First-principles data

HfSn4S3Se7 [P3m1], neutral H_i, relative to the pure elements, supercell of 45 atoms | PET-OMat-S+D3(BJ) (machine-learned potential) | E_form 0.47 eV
Mg3Ga2SnO8 [Cm], neutral v_Ga (site 2 of 2), relative to the pure elements, supercell of 28 atoms | r2SCAN+D3(BJ)-ATM | E_form 9.65 eV
(10-10)-oriented Ti3Pd3Ge2Si surface [P-62m], d_slab = 17.0 Å | AM05 (remark: doubtful: it includes the strain energy of another functional's geometry) | surface energy per unit area 2.25 J/m2
TaPd2 [Immm], (010) surface, 3.8 Å film | r2SCAN+SOC | D(E) averaged from about 0.2 eV below to about 0.2 eV above EF 0.977 states/eV per atom
NaBTiO4 [I-4], In substituting for B, 1 in 5 | DFT (r2SCAN) | substitution energy 3.18 eV
(10-10)-oriented Pd6Ge2S surface [P-62m], d_slab = 17.9 Å | HSE12s | D(E) averaged from about 0.2 eV below to about 0.2 eV above EF 0.335 states/eV per atom
scheelite-type CaMoO4 [I41/a], Lu substituting for Ca, 25% Lu | DFT (r2SCAN) | a-axis lattice constant 5.185 Å | lattice constant c 11.23 Å | average distance from the dopant site to its 8 nearest neighbors 2.335 Å | change in cell volume per atom -2.849 %
AlSiS3 [P-31m] | DFT (PBEsol) | hole effective mass mh* harmonically averaged over directions 0.488 m_0 | Voigt–Reuss–Hill shear modulus 44.44 GPa | E_VRH 109.9 GPa | second-order elastic constant C11 164.6 GPa | second-order elastic constant C12 46.38 GPa | second-order elastic constant C13 33.50 GPa
(110)-oriented TaPd5Al4 surface [P4/mmm], d_slab = 6.3 Å | hybrid DFT (HSE06) | theoretical energy band gap 0.00 eV
NaAuI4O12 [P1], W_I (site 2 of 4), 1 out of 8 | DFT (r2SCAN) | net spin magnetic moment per cell 1 Bohr magnetons | maximum spin magnetic moment on a single atom 0.504 Bohr magnetons
pyrite-type palladium(II) fluoride, Sb_Pd, 1 out of 8 | r2SCAN+rVV10 | D(E) averaged from about 0.4 eV below to about 0.4 eV above EF 0.478 states/eV per atom
Ti4CrCN4 [R3m], neutral C_i, simulation box of 40 atoms | hybrid DFT (HSE06) | maximum spin magnetic moment on a single atom 2.533 Bohr magnetons
UBi2 (uranium dibismuthide) [P4/nmm], (100) facet, d_slab = 11.0 Å | PBEsol+SOC (remark: not the ground state; doubtful: the cells may differ in a second way, such as a distortion that only some of them made, so their differences needn't come from the stated change) | surface energy per unit area 0.93 J/m2
(11-20)-oriented Sc2GeTe surface [R3m], d_slab = 4.0 Å | DFT (PBEsol) | surface energy per unit area 1.08 J/m2
MgZnO2 [I-42d], +0.75% biaxial strain in the (001) plane | DFT (PBEsol) | a-axis lattice constant 4.576 Å | lattice constant c 9.071 Å
Ba2FeWO6 [Fm-3m], Ni substituting for Fe, 1 in 4 | DFT (PBEsol) | D(E) averaged from about 0.4 eV below to about 0.4 eV above EF 0.272 states/eV per atom | spin polarization ratio near the Fermi energy -99.75 % | net spin magnetic moment per cell 14 Bohr magnetons | maximum spin magnetic moment on a single atom 3.668 Bohr magnetons
(110)-oriented L10 FeNi surface [P4/mmm], d_slab = 3.5 Å | DFT (LDA) | magnetic moment per atom 1.77 μ_B/atom
(11-20)-oriented SrZn2 surface [P6/mmm], d_slab = 11.1 Å | DFT (r2SCAN) | vacuum work function 3.05 eV
LaY5Sb6 [C2/m] | PET-MAD-S 1.6 (machine-learned potential) | bulk elastic modulus 56 GPa
In2Al2P3As [Fmm2], Si_Al, 1 out of 8 | DFT (r2SCAN) | a-axis lattice constant 8.038 Å | cell length b 8.172 Å | lattice constant c 11.44 Å | average distance from the dopant site to its 4 nearest neighbors 2.345 Å | change in cell volume per atom -0.354 %
LiCrCoIO6 [R3] | MACE-MPA-0 (machine-learned potential) (remark: doubtful: it relaxed to a cell whose proportions differ from the given one's by over 8%) | atomic volume 11.6 Å3/atom
La3Pt2Cu4, thin film exposing the (001) face, ~8 Å slab cut parallel to {10-11} of the hexagonal parent structure, with Ag occupying the outermost Cu sites | DFT (PBEsol) | D(E) averaged from about 0.2 eV below to about 0.2 eV above EF 0.614 states/eV per atom
La2Rh3AuSb4 [P-4m2], neutral Au_Sb (site 3 of 3), relative to the pure elements, supercell of 30 atoms | vdW-DF2 (remark: doubtful: it includes the strain energy of another functional's geometry) | E_form 0.69 eV
Ta2WMo2 [Fmm2] | DFT (LDA) (remark: doubtful: it includes the strain energy of another functional's geometry) | ΔEf -0.08 eV atom⁻¹